DFT results

r²SCAN+rVV10 on r²SCAN geometries predicts that cleavage through a sheet of Pb on Rh sites in the (111) plane of Rh [Fm-3m] (4.0 Pb per nm² or 1 per 4 primitive cells of the plane, neutral cell, cut between atomic planes 2.19 Å apart) (remark: not checked against measurements; r2SCAN probably overstates the clean faces' magnetism) has a change in rigid work of separation per Pb atom relative to the pure crystal of -1.55 eV, a σ_max of the rigid traction–separation curve (estimated at the r²SCAN peak position) of 29.7 GPa and a relative shift of the maximum traction from the pure-crystal value, estimated at the opening of maximum traction in r2SCAN of -20.0 %.